DFT results

BaCuIrO₅ (barium copper iridium oxide) (C2/c) by r2SCAN+U -> net spin moment 0.00 μB/atom
K₃IrO₄ (potassium iridium oxide) (I4/mmm) by r2SCAN -> net spin moment 0.25 μB/atom
Pd-Pt-Au compound Pd₂PtAu₂ (C2/m) by r2SCAN -> net spin moment 0.09 μB/atom
AlCu₂GaO₇Sr₂ (Ima2) by r2SCAN+U -> net spin moment 0.00 μB/atom
K₂VW₃O₁₂ (potassium vanadium tungsten oxide) (C2/m) by r2SCAN+U -> net spin moment 0.00 μB/atom
Mn3Ni (P63/mmc) by r2SCAN -> net spin moment 0.89 μB/atom
LaRhAsO (P4/nmm) by r2SCAN -> net spin moment 0.07 μB/atom
Ir(SO4)2 (C2/m) by r2SCAN+rVV10 -> net spin moment 0.00 μB/atom